First-principles data

crystal & space group & system & theory & shortest Pd–Te bond length, q = +1 [angstrom] & off-center displacement of Pd (charge state +1) [angstrom] & shortest Pd–Te bond length, q = 0 [angstrom] & off-center displacement of Pd (charge state 0) [angstrom] & shortest Pd–Te bond length, q = -1 [angstrom] & off-center displacement of Pd (charge state -1) [angstrom] \\
\hline
ZnTe & F-43m & Pd on Zn's site & hybrid DFT (HSE06) & 2.62 & 0.08 & 2.61 & 0.16 & 2.61 & 0.03 \\